First-principles data

When a neutral H interstitial in Ba2SrAg (R3m) (28-atom cell) is calculated with DFT-HSE06, the electronic DOS in a window of about ±0.4 eV centered on the Fermi energy is 0.964 states/eV per atom.
We ran DFT-r2SCAN on the (100) face of LaYO2Te (I4mm) (6.0 Å film) and found that its surface energy is 1.28 J/m².
When germanium ditelluride (I-42d) is calculated with HSE12, the theoretical bandgap energy is 0.43 eV. In the lab, GeTe2 (phase not stated) shows an optical gap of 0.84 eV (film, annealed at 80 °C, partly crystallised, Tauc plot).
We ran DFT-r2SCAN on a neutral vacancy on the Si sublattice (site 2 of 2) in Hf3Si3N8 (C2) (28-atom cell, from the pure elements) (remark: doubtful: the cell, or its vacuum, may be too small for this result) and found that its formation enthalpy is 8.32 eV.
We ran PET-MAD-S 1.6 (machine-learned potential) on the (110) face of Ba2Sr8Mg (C2/m) (18.2 Å film) and found that its surface energy is 0.43 J/m².
We ran DFT-r2SCAN on a neutral H interstitial defect in La3GaO (P4/mmm) (25-atom cell) and found that its electronic DOS in a window of about ±0.4 eV centered on the Fermi energy is 0.794 states/eV per atom.
When Mg4SiGeO8 (P3m1) is calculated with DFT (LDA), the m_e* is 0.43 m_0.
We ran MS0 on an Au atom occupying a Pd lattice site in BaLaPd2Ga2 (P-3m1) (1 in 8) (remark: doubtful: it includes the strain energy of another functional's geometry) and found that its ΔE_sub is -0.11 eV.
We ran DFT-PBEsol on an I atom occupying a Se lattice site in Cd4SSe2Te (I-42m) (1 in 8) and found that its ΔE_sub is 0.79 eV.
When PtAgBi6 (R-3) is calculated with PET-MAD-S 1.6 (machine-learned potential) (remark: doubtful: it relaxed to a cell whose proportions differ from the given one's by over 8%), the formation energy is 0.02 eV atom⁻¹.
When a Cd atom occupying an Au lattice site in CuAuO2 (I4122) (1 in 8) is calculated with DFT-HSE06 (remark: doubtful: a missing or small moment may come from starting with too little spin, or none), the ΔE_sub is -2.06 eV.
When Ge substituting for Nb in Nb2O5 (P-1) (1 in 8) is calculated with DFT-HSE06, the a-axis lattice constant is 3.777 Å, the unit-cell edge length b is 3.940 Å, the c-axis lattice parameter is 6.654 Å, the ⟨d_NN⟩ (dopant site, 6-fold coordination) is 1.895 Å and the change in average atomic volume is -2.379 %.
We ran DFT-PBEsol on LaNi4B (P6/mmm) and found that its electronic DOS in a window of about ±0.4 eV centered on the Fermi energy is 0.564 states/eV per atom.
We ran DD-r2SCANH on SrMg2Ti2O7 (Imm2) and found that its theoretical widest gap in the density of states around E_F is 4.556 eV and its theoretical energy gap between occupied and unoccupied states is 4.556 eV.
We ran BEEF-vdW on Fe3As (P63/mmc) and found that its net spin moment is 1.88 Bohr magnetons per atom.
We ran DFT-HSE06 on the (100) surface of TaPt (Pmma) (11.5 Å film) (remark: doubtful: it includes the strain energy of another functional's geometry) and found that its surface energy is 2.50 J/m².
We ran DFT (LDA) on the (100) face of MoRh4Pt4 (I4/mmm) (16.3 Å film) (remark: doubtful: it includes the strain energy of another functional's geometry) and found that its surface energy is 2.89 J/m².
When a S atom occupying a Br lattice site in Ba2H3Br (P-3m1) (1 in 9) is calculated with DFT-r2SCAN (remark: doubtful: the k-mesh, or the interpolation on it, may be too coarse), the total magnetization of the cell is 0.500 μ_B and the largest local spin magnetic moment μ_spin is 0.057 μ_B.
We ran DFT-r2SCAN on a neutral vacancy on the Ru sublattice (site 1 of 2) in Ti4Ru2NiAl9 (P4mm) (32-atom cell) and found that its electronic DOS in a window of about ±0.4 eV centered on the Fermi energy is 0.642 states/eV per atom.
We ran DFT-PBEsol on a W atom occupying a Cr lattice site in V3Cr2 (I4/mmm) (1 in 10) and found that its electronic DOS in a window of about ±0.4 eV centered on the Fermi energy is 1.158 states/eV per atom.
When a neutral vacancy on the N sublattice in Hf3C2N (P-3m1) (54-atom cell, from the pure elements) is calculated with DFT-PBEsol, the formation enthalpy is 3.23 eV.
When Rb2PdSSe (Imm2) is calculated with r2SCAN+rVV10, the m_e* is 0.73 m_0.
When Ti15BiGa8N8 (P3m1) is calculated with OFR2, the electronic DOS in a window of about ±0.4 eV centered on the Fermi energy is 0.475 states/eV per atom.
When the (11-20) surface of In4PAsSb2 (P3m1) (11.0 Å film) is calculated with DFT-HSE06 (remark: doubtful: it includes the strain energy of another functional's geometry), the surface energy is 0.35 J/m².
We ran r2SCAN+D3(BJ) on a Se atom occupying an O lattice site (site 2 of 3) in Te4O9 (R-3) (1 in 18) and found that its ΔE_sub is 3.33 eV.
We ran DFT-r2SCAN on In4Ga4SiP5Sb2 (Cm) (close pair) and found that its shortest Si–Si distance is 3.874 Å.
When Ba3CaMg2 (P4/mmm) is calculated with DFT-r2SCAN, the mean atomic volume is 46.3 Å3/atom.
When neutral antisite Sn on the Pb sublattice (site 1 of 2) in SnPbS2 (Pmmm) (24-atom cell) is calculated with DFT-r2SCAN, the theoretical energy gap between occupied and unoccupied states is 0.000 eV.
We ran vdW-DF3-opt1 on Cd3S2O (Cc) and found that its theoretical bandgap energy is 0.36 eV.
We ran revTPSS on an Au atom occupying a Si lattice site (site 2 of 4) in silica (P1) (1 in 8) and found that its onset of the high-absorption region (α ≥ 10/μm) is 3.282 eV, its optical reflectance for 589 nm light is 6.928 %, its 589 nm refractive index is 1.709, its imaginary part of the refractive index at 589 nm is 0.078, its 193 nm refractive index is 1.643 and its imaginary part of the refractive index at 193 nm is 0.099.
We ran DFT-PBEsol on TiNbCu (P4/nmm) and found that its B_0 is 152 GPa.
We ran DFT-PBEsol on a neutral Zn vacancy (site 6 of 7) in HgZn7S6Se2 (P3m1) (48-atom cell) (remark: doubtful: the moment doesn't fit the electron count, so bands are partly filled on this k-mesh) and found that its total magnetization of the cell is 0.631 μ_B and its largest local spin magnetic moment μ_spin is 0.044 μ_B.